Simulation summary

NaInGe2O6 pyroxene, S_O (2-fold site), 1 in 24 by PBEsol+D3(BJ) (remark: doubtful: it includes the strain energy of another functional's geometry) → substitution energy 2.59 eV
YRhZn (P-62m), (10-10)-oriented surface, 12.2 Å film by HSE06 hybrid DFT → calculated E_g 0.00 eV
Mg2AgInTe4 (I-42m), Pb substituting for In, 1 in 5 by DD-PBE0 → calculated width of the largest electronic gap close to E_F 0.837 eV, total magnetization of the cell 1 μB, maximum site-projected spin moment 0.139 μB
La3PdGe3 (Imm2), V_Pd^0, 35-atom cell by GGA-PBEsol → electronic DOS in a window of about ±0.4 eV centered on the Fermi energy 0.792 states/eV per atom
MgRuRhSi (F-43m), Ge_Si, 1 in 8 by r2SCAN-L (remark: doubtful: it includes the strain energy of another functional's geometry) → substitution energy 0.61 eV
Ni5Sb2 (P-1) by HISS → electronic DOS in a window of about ±0.4 eV centered on the Fermi energy 0.423 states/eV per atom
ReSSe (I-4m2), neutral H interstitial, 24-atom cell, from the pure elements by PET-OMat-S (machine-learned potential) → formation energy 0.64 eV
IrBiO4, (001) thin film, about 7 Å thick (on the ordered crystal's own axes), with P for the outermost Bi by HSE06 hybrid DFT → ionization potential (IP) 7.68 eV